DFT results

Calculations on the gas-phase dissociative electron attachment e⁻ + RhF6 → RhF5⁻ + F with r2SCAN-D4//ωB97X-D3(BJ) (remark: not checked against measurements) yield a thermochemical threshold energy at 0 K of -2.43 eV.

With B2GP-PLYP-D3(BJ)//ωB97X-D3(BJ), we obtain for the electron-attachment-induced cleavage of vapor-phase GaHI into neutral GaI and the atomic hydrogen anion (remark: not checked against measurements) a thermochemical threshold energy at 0 K of 0.47 eV.

Calculations on the gas-phase dissociative electron attachment e⁻ + GaCl2(OtBu) → GaCl(OtBu) + Cl⁻ with PBE0-D3(BJ)//ωB97X-D3(BJ) (remark: not checked against measurements) yield a thermochemical threshold energy at 0 K of 0.60 eV.

Calculations on the gas-phase dissociative ionization e⁻ + i-C3F7CN → (CF3)2CCN⁺ + F + 2 e⁻ (parent molecule: heptafluoroisobutyronitrile) with B2GP-PLYP-D3(BJ)//ωB97X-D3(BJ) (remark: this method's mean absolute error is over its lab check's limit) yield a thermochemical threshold energy at 0 K of 15.04 eV.

With B2GP-PLYP-D3(BJ)//ωB97X-D3(BJ), we obtain for the gas-phase electron-impact dissociative ionization YOF + e⁻ → O⁺ + YF + 2e⁻ (remark: not checked against measurements) a thermochemical threshold energy at 0 K of 19.79 eV.

Calculations on the gas-phase dissociative electron attachment e⁻ + C6H5Cl → Ph + Cl⁻ (parent molecule: chlorobenzene) with CCSD(T)//ωB97X-D3(BJ) (remark: not checked against measurements) yield a thermochemical threshold energy at 0 K of 0.59 eV.

Calculations on the gas-phase dissociative ionization e⁻ + SnMeF3 → SnMeF2⁺ + F + 2 e⁻ with B2GP-PLYP-D3(BJ)//ωB97X-D3(BJ) (remark: not checked against measurements) yield a thermochemical threshold energy at 0 K of 13.18 eV.

Calculations on the gas-phase dissociative electron attachment e⁻ + GaS → Ga⁻ + S with B2GP-PLYP-D3(BJ)//ωB97X-D3(BJ) (remark: not checked against measurements; an atom's spin-orbit lowering may be too small) yield a thermochemical threshold energy at 0 K of 3.39 eV.

With CCSD(T)//ωB97X-D3(BJ), we obtain for the gas-phase electron-impact dissociative ionization TeOF4 + e⁻ → O⁺ + TeF4 + 2e⁻ (remark: not checked against measurements) a thermochemical threshold energy at 0 K of 15.46 eV.

Calculations on the electron-attachment-induced cleavage of vapor-phase SnF2Cl into neutral SnF2 and the atomic chlorine anion with ωB97M-V//ωB97X-D3(BJ) (remark: not checked against measurements) yield a thermochemical threshold energy at 0 K of -2.03 eV.

Calculations on dissociative ionization of gaseous SiH3(NCO) by electron impact to give SiH3 + NCO⁺ + 2 e⁻ with B2GP-PLYP-D3(BJ)//ωB97X-D3(BJ) (remark: not checked against measurements) yield a thermochemical threshold energy at 0 K of 16.77 eV.

With r2SCAN-D4//ωB97X-D3(BJ), we obtain for the gas-phase dissociative ionization e⁻ + Ge(OH)(OtBu) → Ge(OH)⁺ + OtBu + 2 e⁻ (remark: not checked against measurements) a thermochemical threshold energy at 0 K of 10.86 eV.

Calculations on the gas-phase dissociative ionization e⁻ + InH2(NMe3) → InH(NMe3) + H⁺ + 2 e⁻ with ωB97M-V//ωB97X-D3(BJ) (remark: not checked against measurements) yield a thermochemical threshold energy at 0 K of 15.15 eV.

With B2GP-PLYP-D3(BJ)//ωB97X-D3(BJ), we obtain for the gas-phase dissociative ionization e⁻ + BH2(OEt) → BH2⁺ + OEt + 2 e⁻ (remark: not checked against measurements; a structure keeps a stray imaginary mode) a thermochemical threshold energy at 0 K of 14.16 eV.

Calculations on the electron-attachment-induced cleavage of vapor-phase MgH2 into neutral MgH and the atomic hydrogen anion with CCSD(T)//ωB97X-D3(BJ) (remark: not checked against measurements) yield a thermochemical threshold energy at 0 K of 2.27 eV.

Calculations on dissociative ionization of gaseous In(NCO)3 by electron impact to give In(NCO)2 + NCO⁺ + 2 e⁻ with B2GP-PLYP-D3(BJ)//ωB97X-D3(BJ) (remark: not checked against measurements) yield a thermochemical threshold energy at 0 K of 15.33 eV.